According to r²SCAN+rVV10 with HSE06 band edges, Ba$_4$As$_2$O(001) covered by titanium nitride (100) (remark: this method failed a lab check: a barrier's change between two metals on one substrate) has an n-SBH of -0.19 eV and a p-SBH of 1.32 eV.
According to r²SCAN+rVV10 with HSE06 band edges, aluminum phosphide (110) covered by A15 tungsten(100) (remark: this method failed a lab check: a barrier's change between two metals on one substrate) has an n-SBH of 0.66 eV and a p-SBH of 1.61 eV.
At the r²SCAN+rVV10 with HSE06 band edges level, tin(100)/single-layer indium monoselenide (remark: this method failed a lab check: a barrier's change between two contacts, against spectra) shows an n-SBH of 0.244 eV and a p-SBH of 2.168 eV.
According to r²SCAN with HSE06 band edges, tantalum carbide in contact with aluminum phosphide (001) (remark: this method failed a lab check: a barrier's change between two contacts on one III–V crystal; this method failed a lab check: a barrier's change between two nitrides or other such compounds on Si or Ge) has an n-SBH of 0.51 eV and a p-SBH of 1.75 eV.
At the r²SCAN+rVV10 with HSE06 band edges level, P4/mmm TiAl(110) on P4mm BaTiO3(100) (remark: this method failed a lab check: a barrier's change between two metals on one substrate) shows an n-SBH of 0.17 eV and a p-SBH of 3.11 eV.
According to r²SCAN+rVV10 with HSE06 band edges, Ga$_7$Te$_{10}$(01$\bar{1}$2) covered by ditantalum nitride (10$\bar{1}$0) (remark: this method failed a lab check: a barrier's change between two metals on one substrate) has an n-SBH of 0.86 eV and a p-SBH of 0.63 eV.
At the r²SCAN+rVV10 with HSE06 band edges level, ruthenium(0001)/single-layer tungsten diselenide (remark: this method failed a lab check: a barrier's change between two contacts, against spectra) shows an n-SBH of 0.83 eV and a p-SBH of 0.92 eV.
According to r²SCAN+rVV10 with HSE06 band edges, sodium(110) on zirconia(101) (tetragonal zirconia type) has an n-SBH of 0.53 eV.
According to r²SCAN+rVV10 with HSE06 band edges, niobium iron antimonide (100) covered by PrCd(100) (remark: this method failed a lab check: a barrier's change between two metals on one substrate; 4f levels left out) has an n-SBH of 0.40 eV and a p-SBH of 0.86 eV.
At the r²SCAN+rVV10 with HSE06 band edges level, CuZn(110) on hafnium oxide (111) (baddeleyite type) shows an n-SBH of 1.75 eV.
At the r²SCAN+rVV10 with HSE06 band edges level, Cu(111) on CaF2(111) (fluorite structure) shows an n-SBH of 4.03 eV.
According to HSE06, substitutional C on the Si site at the Ti$_5$Si$_3$(10$\bar{1}$1)/Si(001) interface (at a coverage of 1.69 × 10¹⁴ atoms cm⁻²) (remark: another sort of site lies lower; a lone dopant may differ; an idealized interface; the same calculation in r2SCAN failed its lab check) has an electron SBH of 0.17 eV and a p-type Schottky barrier height of 0.98 eV.
At the HSE06 level, interstitial O at the TiN(001)/Si(001) interface (at a coverage of 1.35 × 10¹⁴ atoms cm⁻²) (remark: an idealized interface; the same calculation in r2SCAN failed its lab check) shows an electron SBH of 0.67 eV and a p-type Schottky barrier height of 0.48 eV.
According to r²SCAN+rVV10 with HSE06 band edges, P6/mmm ZrB2(10-11) on R-3m B6O(10-11) (remark: this method failed a lab check: a barrier's change between two metals on one substrate) has an n-SBH of 1.08 eV and a p-SBH of 1.72 eV.
At the r²SCAN with HSE06 band edges level, Y$_5$Si$_3$ in contact with silicon(100), with In segregation (remark: this method failed its lab check) shows an n-SBH of 0.17 eV and a p-SBH of 0.94 eV.
At the r²SCAN with HSE06 band edges level, ScNi2 on BeTe(001) (remark: this method failed its lab check) shows an n-SBH of 1.61 eV and a p-SBH of 0.80 eV.
At the HSE06 level, Cl as an interstitial at the interface of Al(001) on Ge(001) (1.55×10¹⁴ per cm²) (remark: another sort of site lies lower; a lone dopant may differ; an idealized interface; the same calculation in r2SCAN failed its lab check) shows an electron SBH of 0.50 eV and a p-type Schottky barrier height of 0.25 eV.
According to r²SCAN+rVV10 with HSE06 band edges, Sr$_3$As$_4$(110) covered by iron monoboride (110) (remark: this method failed a lab check: a barrier's change between two metals on one substrate) has an n-SBH of 0.42 eV and a p-SBH of 0.71 eV.
According to r²SCAN with HSE06 band edges, RhTe on AlGaN2(0001) (remark: this method failed its lab check) has an n-SBH of 1.14 eV and a p-SBH of 3.05 eV.
At the r²SCAN with HSE06 band edges level, HfRu in contact with AlGaN$_2$(0001) (remark: this method failed its lab check) shows an n-SBH of 1.67 eV and a p-SBH of 2.52 eV.
According to r²SCAN+rVV10 with HSE06 band edges, lead(111) on silica(001) (α-cristobalite type) has an n-SBH of 3.34 eV.
At the r²SCAN+rVV10 with HSE06 band edges level, vanadium diselenide/single-layer molybdenum disulfide (remark: this method failed a lab check: a barrier's change between two contacts, against spectra) shows an n-SBH of 0.973 eV and a p-SBH of 1.104 eV.
According to r²SCAN with hybrid band edges, a single-layer molybdenum disulfide channel with a La$_{0.8}$Sc$_{0.2}$O$_{1.5}$ dielectric (remark: a learned potential made the glass; this method failed its lab check) has a ΔE$_c$ (barrier for electrons) of 3.79 eV and a ΔE$_v$ (barrier for holes) of -0.552 eV.
At the r²SCAN+rVV10 with HSE06 band edges level, platinum ditelluride/single-layer molybdenum diselenide (remark: this method failed a lab check: a barrier's change between two contacts, against spectra) shows an n-SBH of 0.628 eV and a p-SBH of 1.177 eV.
At the r²SCAN+rVV10 with HSE06 band edges level, iron(110) on boron nitride (0001) (layered boron nitride type) shows an n-SBH of 2.91 eV.
At the r²SCAN+rVV10 with HSE06 band edges level, tin(100) on wolframite-type magnesium tungstate (010) shows an n-SBH of 0.84 eV.
According to r²SCAN+rVV10 with HSE06 band edges, rhenium(0001) on sinoite-type disilicon dinitride oxide (010) has an n-SBH of 4.05 eV.
According to r²SCAN+rVV10 with HSE06 band edges, P42/mnm CrO2(100) on Ia-3 Dy2O3(110) (remark: this method failed a lab check: a barrier's change between two metals on one substrate; 4f levels left out) has an n-SBH of 3.23 eV and a p-SBH of 2.26 eV.
At the r²SCAN+rVV10 with HSE06 band edges level, RbNdO$_2$(0001) covered by tantalum(110) (remark: this method failed a lab check: a barrier's change between two metals on one substrate; 4f levels left out) shows an n-SBH of 4.06 eV and a p-SBH of 0.73 eV.
At the r²SCAN with HSE06 band edges level, PdPb2 on β-Ga2O3(100) (remark: this method failed its lab check) shows an n-SBH of 0.24 eV and a p-SBH of 3.95 eV.
At the r²SCAN+rVV10 with HSE06 band edges level, gold(001) on zircon-type yttrium orthovanadate (100) shows an n-SBH of 0.65 eV.
According to r²SCAN+rVV10 with HSE06 band edges, titanium nitride (001) on rock salt-type lithium chloride (001) has an n-SBH of 2.48 eV.